{"formula": "Y2Hf2O7", "sg": "Ama2, #40", "xc": "r²SCAN", "density [g/cm³]": 7.59, "energy above competing phases [meV/atom]": 34, "cohesive energy [eV/atom]": 7.55}
{"formula": "NiCoF6", "sg": "R-3", "xc": "r²SCAN", "theoretical band gap [eV]": 0.35}